bilayer of α-In2Se3-type In2S3 (fourfold side up) on α-In2Se3-type In2S3 (fourfold side down) in AbBcA AcBbA stacking, strain: +4% biaxial, stacking order: bottom → top, anions: uppercase; optB86b-vdW (remark: not checked against measurements); relative energy ΔE (reference: AbBcA BaCcB stacking) 130.38 meV per unit cell; distance from the top atomic plane of the lower layer to the bottom atomic plane of the upper layer 3.719 angstrom